{"formula": "CCHCH2CCCH2CHC on the (211) surface of rhodium", "xc": "rev-vdW-DF2", "minimum adsorbate–surface C–Rh distance [Å]": 1.99, "longest C-C bond length in the adsorbate [Å]": 1.55}
{"formula": "adsorbed CH3N(CH)CH2 on Al/Rh-terminated RhAl(110)", "xc": "rev-vdW-DF2", "minimum adsorbate–surface C–Rh distance [Å]": 2.00, "d_max(C-N) within the adsorbate [Å]": 1.48}
{"formula": "CH3NCH adsorbed on Si-terminated MnP-type RhSi(011) (axes b < a < c)", "xc": "rev-vdW-DF2", "minimum adsorbate–surface C–Rh distance [Å]": 2.01, "minimum adsorbate–surface N–Si distance [Å]": 1.85, "carbon–hydrogen bond length in the adsorbate [Å]": 1.10, "d_max(C-N) within the adsorbate [Å]": 1.46}